Simulation summary

gas-phase reaction Mo(NMe2)6 + NH3 → Mo(NH2)(NMe2)5 + HNMe2 by ωB97M(2)//PBE0-D3(BJ) (remark: not checked against measurements; the barrier from the reactants' complex may be much higher) => Δ‡H (one step, 298 K, from separated reactants) 263.0 kJ mol⁻¹
near-interface Si dangling bond with two C and one N back-bonds at nitrided SiO₂ on 4H-SiC(11-20), 0.6 Å into the 4H-SiC from interface 1, total charge 0, reaction: Si• + HF → Si-F + H by HISS (remark: one path at one site in one model; not checked against measurements) => IS energy referenced to the separated reactants, neutral dangling bond and gas-phase HF 0.07 eV, energy of the transition state with respect to the neutral dangling bond plus free HF 1.00 eV, E(separated products) − E(separated reactants) -0.77 eV
gaseous SnH2(PH3), name: dihydrido(phosphine)tin by B2GP-PLYP-D3(BJ)//ωB97X-D3(BJ) (remark: not checked against measurements) => vertical ionization potential 8.01 eV, adiabatic IE 7.44 eV, adiabatic electron affinity (anion is a weakly bound complex of fragments) 0.56 eV, VDE of the anion (dissociated into weakly bound fragments) 1.23 eV
amorphous multicomponent oxide with In, Ga and Zn cations in a mole ratio of 5:1:6, In atom (bonded to 5 O; 3.75 Å from the defect) at an O vacancy holding two H (charge +2; as one H on metal and a hydroxyl; the missing O was bonded to 1 In, 1 Ga and 1 Zn; nearest metals Zn at 1.7 Å, Ga at 2.0 Å, In at 2.8 Å, Zn at 3.3 Å and Zn at 3.3 Å) by HSE06 on r²SCAN geometries (remark: such values missed their lab check, which had only other elements; a learned potential made the glass) => QCC C_Q for In-115 -238 MHz
first transition state in the aqueous cleavage of the Si-O bond of Si(OSiH3)F2-OSiH3 (a cluster model of SiO2) by HF with H3PO4, 3 further explicit waters, etchant at 1 mol/L, its parts already together, associative path; at this point: Si-F forms by B3LYP-D4/C-PCM => Si–O_LG distance (LG: leaving group) 1.620 Å, modulus of the imaginary frequency ω_i 171 cm-1, r(Si–F, forming) 2.262 Å, entering group–reaction centre–leaving group angle 83 deg
gas-phase EI fragmentation BiF₅ + e⁻ → [BiF₄]⁺ + F + 2e⁻ by CCSD(T)//ωB97X-D3(BJ) (remark: not checked against measurements) => thermodynamic threshold (T = 0 K) 13.78 eV
4H-SiC (space group P6₃mc) in which Ge replaces 2.08% of the C atoms (1.0×10²¹ cm⁻³), periodically repeated neutral dopants, k site coordinated by 4 Si, r2SCAN lattice constants of the pristine host, site symmetry 3m, no SOC by LAK on r²SCAN geometries (remark: not checked against measurements; another form is close in energy, and other methods may prefer it) => ratio of doped to pristine conduction band velocity where E_F would lie with one electron per dopant, corrected for the array's zone folding 0.98, spectral weight of the unfolded conduction band at the hypothetical E_F for n = N_dopant 94 %, relative Ge weight in conduction-band states at the one-electron-per-dopant filling level 2.0 %, projected weight of the undoped conduction band on the atom to be replaced, at the level one electron per dopant would reach 0.9 %
gaseous PdCpF, name: (cyclopentadienyl)fluoropalladium by PBE0-D3(BJ)//ωB97X-D3(BJ) (remark: a ground state's spin is unsure) => singlet–triplet splitting ΔE_ST (singlet minus triplet, no ZPE) 0.20 eV
beta-SiC, V_C-Hᵢ complex, 3C polytype, charge 0, spin 1/2, about C2v symmetry, nucleus: H with 2 Si at 1.63 to 1.66 Å, part of the defect, 1.63 Å from the atom with the most spin by HSE06 => smallest-magnitude principal value of the ¹H hyperfine tensor -25.3 MHz, ¹H A-tensor principal component of second-largest magnitude -95.0 MHz, ¹H HFC A_zz (principal value of largest magnitude) -95.6 MHz
low-density amorphous InGaZnO₄ (4.75 g/cm³), O atom (bonded to 2 In and 1 Zn; to 3 In without the defect; 2.48 Å from the defect) at interstitial H (charge -1; as a hydroxyl; nearest metals Ga at 2.4 Å, In at 2.5 Å, Zn at 2.7 Å, In at 2.9 Å and In at 3.0 Å) by r2SCAN (remark: such values missed their lab check; a learned potential made the glass; metals trap two of the electrons, and in HSE06 such forms are almost never as stable as charge +1) => C_Q(¹⁷O) 4.89 MHz, η_Q 0.81
a-Si₃N₄ with 4.3 F/nm² and 4.3 NH/nm², reaction N-H* + RuO4 → N-RuO3(OH)*, cell footprint 1.16 nm² by HSE06-D3(BJ)//r²SCAN+rVV10 (remark: not checked against measurements; a structure isn't fully relaxed; its edge-sharing tetrahedra may be unusually reactive; one patch of a glass that a learned potential made; the slab has a lower form) => reaction energy from the separated reactants to the adsorbed products 0.71 eV
(101)-oriented SiO₂ in the alpha-cristobalite phase with 4.9 surface F atoms per nm², etch step (*O)2SiF2 + CF4(g) → (*O)SiF3 + *OCF3 (CF4 breaking the Si-O back bond; once the site has reacted with 1 HF), computational cell spanning 1.63 nm² in the surface plane by r²SCAN+rVV10 => slab HOMO energy vs. vacuum before the reaction step -9.26 eV, energy of the lowest unoccupied state of the initial slab, referenced to vacuum -2.27 eV, change in surface-normal dipole per cell at the TS vs. the pre-reaction surface (outward positive) 0.53 e Å
reaction Al(CH3CH(CH2)CH3)I* → AlI* + CH3CH(CH2)CH3* on Al-terminated θ-CuAl2(001) by rev-vdW-DF2 (remark: this method missed its lab check) => activation energy from the adsorbed reactant 0.63 eV
the gas-phase reaction Si(NMe2)4 + H2O → Si(NMe2)3(OH) + HNMe2 by transition-state theory on ωB97M-V//PBE0-D3(BJ) (remark: not checked against measurements; the barrier from the reactants' complex may be much higher) => log10 k_eff (s⁻¹) per molecule at 100 Pa co-reactant pressure and 200 °C -9.5, log10 k_eff (s⁻¹) per molecule at 100 Pa co-reactant pressure and 300 °C -7.5, log10 k_eff (s⁻¹) per molecule at 100 Pa co-reactant pressure and 400 °C -6.0
cubic BAs in F4̄3m, Mo_B center, q = +1, spin state 2S = 2 by PBEsol (remark: from a small supercell, whose images affect the defect strongly) => direction-independent on-site spring constant k of molybdenum 19.8 eV/Å²
the reaction Rh(acac)2* → Rh(acac)* + acac* on Si-terminated MnP-type RhSi(011) (axes b < a < c), acac: acetylacetonate by r²SCAN+rVV10//rev-vdW-DF2 (remark: the same calculation in rev-vdW-DF2 missed its lab check) => activation energy from the adsorbed reactant 0.58 eV
wurtzite AlN in P63mc, Cr on Al's site, in its lowest form at each charge by DD-r²SCAN (remark: not checked against measurements) => defect relaxation volume in charge state -1 at E_F = E_VBM 6.2 Å³, relaxation volume of the defect with charge -1, electron chemical potential at the CBM -0.8 Å³, biaxial strain coefficient of the formation energy ((001) plane, tensile strain positive) in charge state -1, Fermi energy at the valence-band maximum -277 meV/%, strain coefficient of the formation energy for uniaxial stress along [100], tension positive, charge state q = -1, E_F = VBM -98 meV/%
monoclinic ZrO₂, three-coordinate oxygen site by PBEsol => minimum oxygen–zirconium separation r_min 2.05 Å, O–Zr stretching force constant for the nearest Zr atom 6.1 eV/Å², O–Zr distance to the 2nd nearest Zr atom 2.06 Å, bond-stretching force constant between oxygen and its 2nd closest zirconium atom 5.7 eV/Å², interatomic distance r(O–Zr) to the 3rd closest Zr atom 2.15 Å, k_stretch(O–Zr) for the 3rd nearest Zr 3.3 eV/Å²
gaseous SnH2Cl2, name: dichlorodihydridotin by binary-encounter-Bethe (BEB) theory on Hartree-Fock orbitals with an ωB97M-V threshold (remark: not checked against measurements) => electron-impact total ionization cross section (TICS) at 100 eV 9.93 Å², electron-impact total ionization cross section (TICS) at 200 eV 7.52 Å², electron-impact total ionization cross section (TICS) at 500 eV 4.24 Å², electron-impact total ionization cross section (TICS) at 1000 eV 2.52 Å²
bond-breaking step CO₂* → CO* + O* on oxygen-precovered ruthenium (101̄5), 8.9 O nm⁻², 1.35 nm² of surface per periodic cell by optB88-vdW//rev-vdW-DF2 (remark: the same calculation in rev-vdW-DF2 missed its lab check on clean surfaces' barriers; the layer rearranges into a higher form than its reference, and a lower one may exist; the barrier may be too high, as the path starts above the reactants' lowest state; the search may have missed a lower arrangement of the layer) => reverse barrier referenced to the products adsorbed separately 0.78 eV
(325̄1) boundary between twin-related grains of close-packed hexagonal Hf by PBEsol + Landauer transport (remark: the same calculation in r2SCAN missed its lab check) => RA product 1.93 fΩ m², R̄ 50.5 %, G/A (Landauer) 0.2612 ×10¹⁵ S/m²
lutetium–osmium neutral-atom pair in isolation, lowest unrestricted SCF solution located by scalar-relativistic r²SCAN (remark: spin-contaminated, so the true ground state's may differ) => N↑ − N↓ at 0.45 Å separation 1, N↑ − N↓ at 0.5 Å separation 1
HMe-amd adsorbed on Cu(111), HMe-amd: N,N'-dimethylacetamidine by detailed balance with unit sticking on r²SCAN+rVV10//rev-vdW-DF2 (remark: the same calculation in rev-vdW-DF2 missed its lab check on binding energies) => log10 of the rate constant for desorption in s⁻¹ at 200 °C 4.8, log10 of the rate constant for desorption in s⁻¹ at 300 °C 7.0, log10 of the rate constant for desorption in s⁻¹ at 400 °C 8.4
rock-salt TiC, interstitial oxygen (Oᵢ) diffusion, path: the lowest for long-range travel by PBEsol (remark: not checked against measurements) => activation energy for migration under hydrostatic strain, volume change -1.5% 4.378 eV, activation energy for migration under hydrostatic strain, volume change +1.5% 4.268 eV, migration energy at -2% biaxial strain in the (001) plane 4.446 eV, migration energy at +2% biaxial strain in the (001) plane 4.209 eV, hopping barrier at ε = -1% under uniaxial stress σ ∥ [100] 4.344 eV, hopping barrier at ε = +1% under uniaxial stress σ ∥ [100] 4.298 eV
polar orthorhombic (Pca21) HfO2 with Zr on 25% of the cation sites, with the dopants filling adjacent cation planes in turn, normal to the polar phase's b axis, stress-free, Hf24Zr8O64 cell, single domain, axis 1 the long one and 3 along the polarization as counted from fluorite by r²SCAN+rVV10 (remark: not checked against measurements) => d33 -2.3 pm/V, d31 -2.4 pm/V, d32 -2.1 pm/V, d15 -2.4 pm/V, d24 6.9 pm/V, thin-film piezoelectric coefficient d33,f along c, substrate-clamped -3.69 pm/V
diamond cubic Si in Fd-3m, interstitial Y, charge +2, spin 1/2, about C3v symmetry, nucleus: Si with 4 Si at 2.31 to 2.54 Å and 1 Y at 2.55 Å, 2.55 Å from the atom with the most spin by PBEsol on HSE06 geometries (remark: the isotropic part lacks core polarization) => Fermi-contact hyperfine coupling a for silicon-29 -97.7 MHz, ²⁹Si anisotropic hyperfine parameter b (with A∥ = a + 2b) -1.87 MHz
gaseous SnH(OMe)⁺, doublet, cation of: hydrido(methoxo)tin by ωB97X-D3(BJ) => distance from central Sn to ligand H 1.744 Å, Sn–O distance 1.893 Å, θ(H–Sn–O) 107 deg
clean InP(110) surface after uptake of 2.7 Cl atoms/nm², simulation cell with a 1.47 nm² cross-section parallel to the surface by HSE06//r²SCAN+rVV10 (remark: a rebuilt layer, which a real surface needn't reach; r2SCAN+rVV10 missed its lab check on level shifts) => shift of the vacuum level from the unmodified surface, relative to the potential deep in the slab 0.78 eV
gas-phase reaction WO(NMe2)4 → W(O)H(NMe2)3 + MeN=CH2 by ωB97M(2)//PBE0-D3(BJ) (remark: not checked against measurements) => ΔH(298 K) of reaction 123.6 kJ mol⁻¹
amorphous Ga-Zn-O with Ga:Zn = 1:5, O atom (bonded to 4 Zn; 3.84 Å from the defect) at an O vacancy (charge +2; the missing O was bonded to 4 Zn; nearest metals Zn at 2.3 Å, Zn at 2.7 Å, Zn at 2.8 Å, Zn at 3.4 Å and Zn at 3.7 Å) by HSE06 on r²SCAN geometries (remark: such values missed their lab check; a learned potential made the glass) => C_Q(¹⁷O) -3.12 MHz
gas-phase dissociative ionization e⁻ + BMe2(O2CH) → BMe2⁺ + O2CH + 2 e⁻ by PBE0-D3(BJ)//ωB97X-D3(BJ) (remark: not checked against measurements) => thermodynamic threshold (T = 0 K) 11.54 eV
Al(CH₃)Cl₂ adsorbate on Rh(111) by r²SCAN+rVV10//rev-vdW-DF2 (remark: the same calculation in rev-vdW-DF2 missed its lab check; the slab's lower magnetic state isn't used) => energy of adsorption (negative = exothermic) -2.44 eV, E_form using solid Al and CH₄, HCl and H₂ gases as references -3.99 eV